DFT results

r²SCAN+U predicts that CrNbO4 in I41md has a volume of 10.9 Å³ per atom.
DFT-r2SCAN predicts that tetragonal Co4UB4 in P42/nmc, tetragonal (no spin) has a bulk modulus of 273 GPa.
r²SCAN+rVV10 gives tetragonal ZrNa2As2 in I41/acd, tetragonal (no spin) a density of 3.53 g/cm³ and a cohesive energy of 3.58 eV/atom.
r²SCAN+rVV10 predicts that tetragonal AlGdCs2Te4 in I-42m, tetragonal has a density of 5.10 g/cm³, an energy above competing phases of 109 meV/atom and a cohesive energy of 3.67 eV/atom.
DFT-r2SCAN gives Ta3Ni4Ru2Ga3 in I4/mmm a density of 12.12 g/cm³, a cohesive energy of 5.73 eV/atom and a states at Fermi level of 0.63 per eV per atom.
r²SCAN+rVV10 gives rhombohedral Ti2CrMn2N5 in R3m, rhombohedral a density of 5.32 g/cm³, an energy above competing phases of 56 meV/atom and a cohesive energy of 5.65 eV/atom.
DFT-r2SCAN gives Ni4BP in P4/mmm a net magnetic moment of 0.00 μB per atom.
DFT-r2SCAN predicts that monoclinic Na2S3O10 in C2, monoclinic has a net magnetic moment of 0.00 μB per atom.